First-principles data

Crystal	Symmetry	Theory	Remark	Formation energy [eV/atom]
Sn2Rh	I4/mcm	DFT (LDA)	-	-0.45
GaRu2W	Fm-3m	DFT-r2SCAN	-	-0.15
AlBa2O3Br	P4/nmm	r2SCAN+D3(BJ)	-	-3.01
CaSb2HfO6	R3	MACE-MPA-0 (machine-learned potential)	-	-2.46
MgIn2	I4/mcm	DFT-HSE06	-	-0.02
Mg3Ba3SbAs2H3	R3	r2SCAN+D3(BJ)	doubtful: it includes the strain energy of another functional's geometry	-0.98
Ca3MgCdAl	I4/mmm	r2SCAN+SOC	-	-0.22
YPt6Sb	P4/mmm	DFT-HSE06	-	-0.73
SnAl3	Pm-3m	DFT (LDA)	-	0.16
Ca5Se4Te	I4/m	DFT-PBEsol	-	-1.95
In3BP2As2	Amm2	DFT-PBEsol	-	0.06
LiYS2	P4/mmm	TPSS	-	-1.90
Cd5MgS2Te4	P3m1	PET-MAD-S 1.6 (machine-learned potential)	-	-0.72
In4Al4NAs7	R3m	N12	-	-0.16
SrBa3N4Cl2	P1	DFT-r2SCAN	-	-1.42
InAl3Sb4	P3m1	DFT-r2SCAN	-	-0.24
CsRbS2	Imm2	DFT (LDA)	doubtful: it includes the strain energy of another functional's geometry	-1.03
ZrSn2Te6	C2/m	rVV10	-	-0.32
Cr2Mo3VW2	I4mm	DFT-PBEsol	-	-0.01
GaAl3InCuSe8	R3m	r2SCAN+D3(BJ)	doubtful: it includes the strain energy of another functional's geometry	-0.78
MnCdSe2	Pmm2	DFT-PBEsol	not the ground state	-0.38
CrRh4CuGa2	P4/mmm	DFT-PBEsol	-	-0.41
Hf4S5Te3	Pm	DFT (LDA)	doubtful: it includes the strain energy of another functional's geometry	-1.35
BiNa2Rb	Fm-3m	PET-OMAD-S (machine-learned potential)	-	-0.38
AgPd5Si	P4/mmm	DFT-PBEsol	-	-0.35
Al3In4P6As	R3m	DFT-r2SCAN	-	-0.50
NbTaGe	I4mm	DFT-PBEsol	-	-0.26
AlMgSc	Imma	SevenNet-0 (machine-learned potential)	-	-0.25
GaRuTi	Imma	DFT-PBEsol	-	-0.39
Ga3Al2AsSb4	Imm2	DFT-PBEsol	-	-0.15
Zn2Pb2S3Se	R3m	PET-OMAD-S (machine-learned potential)	-	-0.49
WCaS4	I41/a	DFT-HSE06	-	-0.94